DFT results

crystal & symmetry & theory & result \\
\hline
tetragonal Cd₂GeSiP₄ & I4̄, tetragonal & r²SCAN + spin-orbit coupling & thermopower S (undoped, T = 900 K) -186 μV/K \\
TlBa2YCu2O7 & P4/mmm & DFT (r2SCAN) & enthalpy of formation -2.06 eV per atom \\